DFT results

formula & space group & theory & in-plane (ab) electron effective mass [m_0] & effective electron mass in the c direction [m_0] \\
\hline
Ba2Bi & P4/nmm & r2SCAN+rVV10 & 0.26 & 1.7 \\
Cs4Mn3Cl10 & I4/mmm & r2SCAN+U+rVV10 & 0.81 & 8.9 \\